First-principles data

| Crystal | System | Method | Remark | Surface energy per unit area [J m-2] |
|---|---|---|---|---|
| wurtzite magnesium telluride(10-10) | 11.9 Å thin film | SCAN | doubtful: it includes the strain energy of another functional's geometry | 0.36 |